DFT results

barium platinum tantalum oxide (BaPtTaO$_6$) (P312) by DFT-r2SCAN -> quadrupole coupling size (Ta) 1217 MHz, highest NQR line (Ta) 261 MHz, field gradient Vzz (O) 11.1 ×10²¹ V/m², field gradient's asymmetry (O) 0.17, quadrupole coupling size (O) 6.88 MHz, highest NQR line (O) 2.05 MHz
hafnium pyrovanadate (Pa-3) by DFT-HSE06 -> calculated least direct gap 4.18 eV, calculated band gap with spin-orbit coupling 4.14 eV, calculated least direct gap with spin-orbit coupling 4.17 eV
Li3VF6 (Pna21) by r²SCAN+U -> elastic constant (C44) 33.4 GPa, elastic constant (C55) 24.6 GPa, elastic constant (C66) 32.1 GPa
chromium tin selenide (CrSnSe$_3$) (P2$_1$/m) by r²SCAN+rVV10 -> elastic constant (C11) 118 GPa, elastic constant (C12) 29.2 GPa, elastic constant (C13) 19.0 GPa, elastic constant (C22) 112 GPa, elastic constant (C23) 16.6 GPa, elastic constant (C33) 41.3 GPa